How well do first-principles methods describe Ti2CS MAX phase?

Lattice constant c
- measured: 11.22 Å (MAX phase)
- measured: 11.2 Å (hexagonal)
- calculated, GGA-PBE: 11.26 Å
- calculated, BEEF-vdW: 11.26 Å
- calculated, PBE0: 11.16 Å
- calculated, SCAN: 11.21 Å
- calculated, GGA-PBEsol: 11.14 Å
- calculated, r²SCAN+rVV10: 11.2 Å
- calculated, r²SCAN: 11.23 Å
- calculated, vdW-DF3-opt2: 11.2 Å
- calculated, LDA: 11.05 Å
- calculated, HSE: 11.18 Å
- calculated, revTPSS: 11.23 Å
- calculated, r²SCAN0: 11.15 Å
- calculated, vdW-DF2: 11.46 Å
- calculated, RPBE: 11.34 Å

Bulk modulus
- measured: 191 GPa (powder, 298 K, high-pressure XRD)
- measured: 145 GPa (sound velocities)
- measured: 140 GPa (hexagonal MAX phase, polycrystal, 298 K, sound velocities)
- calculated, SCAN: 192 GPa
- calculated, GGA-PBEsol: 197 GPa
- calculated, PBE0: 199 GPa
- calculated, vdW-DF-cx: 193 GPa
- calculated, HSE: 199 GPa
- calculated, LDA: 209 GPa
- calculated, rev-vdW-DF2: 187 GPa
- calculated, r²SCAN: 189 GPa
- calculated, optB86b-vdW: 188 GPa
- calculated, vdW-DF3-opt2: 190 GPa
- calculated, RPA, on the r²SCAN structure: 183 GPa
- calculated, r²SCAN, Reuss's bound at 300 K: 181 GPa
- calculated, PBEsol, Reuss's bound at 300 K, on the crystal relaxed again in that: 188 GPa
- calculated, GGA-PBE: 180 GPa

Band gap
- measured: 0 eV (MAX phase, a metal, no gap)
- calculated, optB88-vdW: 0.00 eV
- calculated, revTPSS: 0.00 eV
- calculated, WC: 0.00 eV
- calculated, optB86b-vdW: 0.00 eV
- calculated, LDA: 0.00 eV
- calculated, RPBE: 0.00 eV
- calculated, rSCAN: 0.00 eV
- calculated, r²SCAN: 0.00 eV
- calculated, PW91+SOC: 0.00 eV
- calculated, LAK: 0.00 eV
- calculated, vdW-DF-cx: 0.00 eV
- calculated, GGA-PBE: 0.00 eV
- calculated, GGA-PBEsol: 0.00 eV
- calculated, LDA (VWN): 0.00 eV